crystal; case; functional; remark; result
H2 adsorbed on the Al-terminated Al3Ti(110) surface; -; rev-vdW-DF2; this method missed its lab check; adsorption energy (negative if bound) -0.05 eV
atomic F adsorbed on Si-terminated C54-TiSi2(111); -; RPBE//rev-vdW-DF2; the same calculation in rev-vdW-DF2 missed its lab check; "adsorption energy (negative if bound) -4.68 eV; formation energy (against HF(g) and H2(g)) -0.99 eV"
octafluorocyclobutane adsorbed on bare amorphous InGaZnO4; coverage 0.86 per nm², intact; ωB97M-V//r²SCAN+rVV10; "not checked against measurements; one small patch, and a learned potential made the glass"; adsorption energy (negative if bound) -0.87 eV
MeOH adsorbed on Mo(110), with half a layer of O in threefold hollows (2×1); coverage 0.89 per nm², intact; RPBE; not checked against measurements; adsorption energy (negative if bound) -0.21 eV
HF adsorbed on AlN(10-10) carrying a single OH on every top-layer Al and a single H on every top-layer N; coverage 1.08 per nm², intact; RPBE-D3//r²SCAN+rVV10; "not checked against measurements; the surface is metastable, as it has a lower form"; adsorption energy (negative if bound) -0.60 eV
TiI4 on hydroxylated α-Al2O3(0001) with 15.3 bridging OH per nm²; coverage 0.73 per nm², intact; ωB97M-V//r²SCAN+rVV10; not checked against measurements; adsorption energy (negative if bound) -1.89 eV
Ni(EtCp)2 adsorbed on α-cristobalite SiO2(101) with 4.9 single silanols per nm²; coverage 0.61 per nm², intact; ωB97M-V//r²SCAN+rVV10; the same calculation in r2SCAN+rVV10 missed its lab check; adsorption energy (negative if bound) -0.96 eV
CpH adsorbed on Ru(0001), with a quarter layer of O in hcp hollows (2×2); coverage 0.99 per nm², intact; r²SCAN+rVV10; "not checked against measurements; a bond of the surface opens"; adsorption energy (negative if bound) -1.49 eV
SiCl3N(C(CH3)(NCH3))(CH3)* on NiSi(111) (Ni/Si termination); -; rev-vdW-DF2; "this method missed its lab check; a lower, chelated state may have been missed"; "adsorption energy (negative if bound) -1.23 eV; formation energy (against CH4(g), NH3(g), SiH4(g), HCl(g) and H2(g)) 0.23 eV"
SiH4 on an amorphous Si2N2O substrate functionalized with NH2 (1.7/nm²), OH (3.4/nm²) and NH (3.4/nm²); coverage 0.85 per nm², intact; ωB97M-V//r²SCAN+rVV10; "not checked against measurements; one small patch, and a learned potential made the glass; the surface is metastable, as it has a lower form"; adsorption energy (negative if bound) -0.34 eV
PCl3 on the hydroxylated (001) facet of anatase-phase TiO2 carrying 4.7 terminal OH groups per nm²; coverage 0.78 per nm², intact; RPBE-D3//r²SCAN+rVV10; "not checked against measurements; the real surface's reconstruction is left out"; adsorption energy (negative if bound) -0.51 eV
C2H4 adsorbed on the bare (111) facet of Ir; coverage 0.98 per nm², intact; RPBE; the same calculation in r2SCAN+rVV10 missed its lab check; adsorption energy (negative if bound) -0.52 eV
AlMe3 adsorbed on fluorinated bixbyite In2O3(111), with 10.1 F per nm²; coverage 0.56 per nm², intact; HSE06-D3//r²SCAN+rVV10; "not checked against measurements; partly dissociated, with a bond stretched by over 18%; one of several forms of this termination; counts from the monomer, though the vapour can be largely dimers; at best metastable, as a reacted form is lower in r2SCAN+rVV10"; adsorption energy (negative if bound) -2.22 eV
SiBr2Cl2 adsorbed on Si-terminated TiSi(210) (axes b < c < a); -; RPBE//rev-vdW-DF2; the same calculation in rev-vdW-DF2 missed its lab check; "adsorption energy (negative if bound) 0.18 eV; formation energy (against HCl(g), SiH4(g), HBr(g) and H2(g)) -2.50 eV"
SiPh(OMe)3 adsorbed on hydroxylated monoclinic HfO2(-111), with 2.3 terminal OH and 2.3 bridging OH per nm²; coverage 0.76 per nm², intact; HSE06-D3//r²SCAN+rVV10; not checked against measurements; adsorption energy (negative if bound) -2.42 eV
AlMe2Cl adsorbed on θ-TaN(0001), with a full layer of NH in the places of the next N; coverage 1.12 per nm², intact; RPA@PBEsol//r²SCAN+rVV10; "not checked against measurements; an idealized termination; counts from the monomer, though the vapour can be largely dimers"; adsorption energy (negative if bound) -0.97 eV
PH3 adsorbed on Co(0001); -; r²SCAN+rVV10//rev-vdW-DF2; "the same calculation in rev-vdW-DF2 missed its lab check; some starts fell apart, so it may be short-lived"; adsorption energy (negative if bound) -1.43 eV
Al(N(CH3)2)2Cl adsorbate on the aluminum-terminated (110) face of gamma-TiAl; -; r²SCAN+rVV10//rev-vdW-DF2; "the same calculation in rev-vdW-DF2 missed its lab check; the slab's lower magnetic state isn't used"; "adsorption energy (negative if bound) -3.04 eV; formation energy (against Al(s), CH4(g), NH3(g), HCl(g) and H2(g)) -0.40 eV"
H2O/H:4H-SiC(000-1), with each top-layer C bonded to a single H; coverage 1.02 per nm², intact; CCSD(T)-corrected RPA+rSE//r²SCAN+rVV10; not checked against measurements; adsorption energy (negative if bound) -0.12 eV
pyridine adsorbed on β-Si3N4(0001) with 6.0 NH2 and 6.0 NH per nm²; coverage 0.67 per nm², intact; HSE06-D3//r²SCAN+rVV10; not checked against measurements; adsorption energy (negative if bound) -0.45 eV
TiCl4 adsorbed on GaAs(100)-(2×2), ending in As-S pairs; coverage 0.78 per nm², intact; HSE06-D3//r²SCAN+rVV10; not checked against measurements; adsorption energy (negative if bound) -0.96 eV
adsorbed SiCl2F2 on Si-terminated tetragonal WSi2(112); -; optB88-vdW//rev-vdW-DF2; the same calculation in rev-vdW-DF2 missed its lab check; "adsorption energy (negative if bound) -0.42 eV; formation energy (against HF(g), SiH4(g), HCl(g) and H2(g)) -4.71 eV"
pyrrole adsorbed on TiN(111), with a full layer of O in the places of the next N; coverage 1.08 per nm², intact; r²SCAN+rVV10; "not checked against measurements; an idealized termination; a bond of the surface opens"; adsorption energy (negative if bound) -0.60 eV
TiCl4 adsorbed on fluorinated hexagonal La2O3(0001), with 15.0 F per nm²; coverage 0.83 per nm², intact; r²SCAN+rVV10; "not checked against measurements; one of several forms of this termination; the surface is metastable, as it has a lower form"; adsorption energy (negative if bound) -0.99 eV
cyclo-[CH2CH2CH2CHCH] on Si-terminated CoSi2(111); -; RPBE//rev-vdW-DF2; the same calculation in rev-vdW-DF2 missed its lab check; "adsorption energy (negative if bound) 0.24 eV; formation energy (against CH4(g) and H2(g)) 5.61 eV"
CF4 on wurtzite-type ZnO(10-10) bearing 3.0 singly coordinated OH, 3.0 bridging OH and 3.0 molecular H2O per nm²; coverage 0.75 per nm², intact; ωB97M-V//r²SCAN+rVV10; not checked against measurements; adsorption energy (negative if bound) -0.28 eV
H2O on Ge(100)-(2×1) bearing a SH–H pair on every dimer in the same-side (non-alternating) arrangement along the row; coverage 0.78 per nm², intact; r²SCAN+rVV10; not checked against measurements; adsorption energy (negative if bound) -0.47 eV
C2H5SH* on an otherwise adsorbate-free W(110) facet; coverage 0.88 per nm², intact; RPA@PBEsol//r²SCAN+rVV10; "not checked against measurements; at best metastable, as a reacted form is lower in r2SCAN+rVV10"; adsorption energy (negative if bound) -1.60 eV
HexSH adsorbed on diamond(100)-(2×1), with one H on each dimer atom; coverage 0.99 per nm², intact; r²SCAN+rVV10; not checked against measurements; adsorption energy (negative if bound) -0.61 eV
adsorbed CH3NH2 on Si-terminated tetragonal MoSi2(112); -; r²SCAN+rVV10//rev-vdW-DF2; the same calculation in rev-vdW-DF2 missed its lab check; "adsorption energy (negative if bound) -1.41 eV; formation energy (against CH4(g), NH3(g) and H2(g)) -0.26 eV"
SiMe3(NHSiMe3) adsorbed on bare Si(100), with buckled dimers (p(2×2)); coverage 0.85 per nm², intact; ωB97M-V//r²SCAN+rVV10; "the same calculation in r2SCAN+rVV10 missed its lab check; at best metastable, as a reacted form is lower in r2SCAN+rVV10"; adsorption energy (negative if bound) -1.29 eV
CH3C(CH2)NH2/Rh(111) adsorption system; -; RPBE//rev-vdW-DF2; the same calculation in rev-vdW-DF2 missed its lab check; "adsorption energy (negative if bound) -0.57 eV; formation energy (against CH4(g), NH3(g) and H2(g)) 3.08 eV"